Computed values

When Ge1 O4 Pt1 [I4$_1$md, No. 109] is calculated with GGA-PBEsol (remark: doubtful), the static dielectric constant κ is 13.5.

When Mg4 Pb1 Se3 Te2 [Cm, No. 8] is calculated with GGA-PBEsol, the static dielectric constant κ is 9.4.

We ran GGA-PBEsol on ScTaO4 [C2/c] and found that its static dielectric constant κ is 28.5.

We ran r²SCAN on Mg2AgInSe4 [I-42m] (at 3 GPa) and found that its static dielectric constant κ is 7.8.